| compound | symmetry | system | method | remark | result |
|---|---|---|---|---|---|
| Ag5Cu4 intermetallic | C2/m, monoclinic | Ni(Ag) center (site 2 of 3), 1 in 20 | DFT-r2SCAN | - | DOS near EF (about ±0.4 eV) 0.316 states/eV per atom |
| PtS2O8 | C2/m | neutral O vacancy (site 3 of 3), 33-atom cell, from the pure elements | rVV10 | - | formation energy 2.2 eV |
| PtSnMoS6 | P312 | - | r2SCAN+rVV10 | doubtful: the gap is so narrow that the bands may be inverted | hole effective mass (harmonic mean over directions) 0.643 m₀ |
| VMoPt14 | P4/mmm | neutral Pt vacancy (site 1 of 5), 32-atom cell | DFT-HSE06 | - | maximum local spin moment 1.944 μ_B |
| β-Al2TiO5 | Cmcm | Cr substituting for Al, 12.5% Cr | DFT-HSE06 | - | calculated maximum gap around the Fermi energy 3.887 eV; calculated occupied-unoccupied gap 3.887 eV; net spin magnetization integrated over the cell 3 μ_B; maximum local spin moment 2.531 μ_B |
| hafnium cobalt boride Hf2Co6B | Fm-3m, cubic | (111) slab, 8.6 Å film | DFT-PBEsol | - | E_surf 2.8 J/m^2 |
| sulphotsumoite (Bi3Te2S) | - | Co(Bi) center (next to 6 Te), 1 in 18 | DFT-r2SCAN | doubtful: it includes the strain energy of another functional's geometry | ΔE_sub 1.5 eV |
| FeCoZn intermetallic | I4mm, tetragonal | - | PET-OMat-S (machine-learned potential) | - | G_Hill 53.25 GPa; E_Hill 142.2 GPa; c11 162.4 GPa; c12 131.0 GPa; c13 134.2 GPa; c33 172.2 GPa |